low-cristobalite SiO₂(101) (single-silanol coverage: 4.9 nm⁻²), band of the symmetric W-F stretch of F bonded to W (one mode per cell) at the reacting site after the step O-SiMe3* + WF6 → O-WF5* + SiMe3F (earlier: SiMe3(NMe2) binds at O-H and loses NMe2 as HNMe2), 1.6 nm² cell | GGA-PBEsol (remark: the product may have lower forms) | mean length of the stretching bonds 1.850 Å
β-Si₃N₄(0001) covered with NH₂ (6.0 nm⁻²) and NH (6.0 nm⁻²), band of the antisymmetric N-H stretch of NH2 bonded to Hf (the lower in wavenumber of 2 such; one mode per cell) at the reacting site after the step N-HfCl2(NH2)* + NH3 → N-HfCl(NH2)2* + HCl (earlier: HfCl4 binds at N-H and loses Cl as HCl, then NH3 replaces the grafted group's Cl with NH2, releasing HCl), 1.5 nm² cell | GGA-PBEsol (remark: the product may have lower forms) | mean length of the stretching bonds 1.029 Å
OH-terminated amorphous InGaZnO₄ (6.9 OH nm⁻²), band of the O-H stretch of hydrogen-bonded OH bonded to two Zn (one mode per cell) at the reacting site after the step O-SiH2(NEt2)* + H2O → O-SiH2(OH)* + HNEt2 (earlier: SiH2(NEt2)2 binds at O-H and loses NEt2 as HNEt2), 1.2 nm² cell | GGA-PBEsol (remark: one small patch, and a learned potential made the glass; the product may have lower forms) | mean length of the stretching bonds 0.987 Å
dimerized Si(100) slab (2×1 reconstruction, one terminal H per dimer atom), band of the symmetric Al-C stretch of CH3 bonded to Al (one mode per cell) at the reacting site after the step Si-H* + AlMe3 → Si-AlMe2* + CH4, 1.2 nm² cell | r2SCAN+rVV10 (remark: the product may have lower forms) | mean length of the stretching bonds 1.951 Å | Cartesian force constant between the bond's two atoms (along the bond) 12.2 eV/Å² | share of the named motion in the band 76 %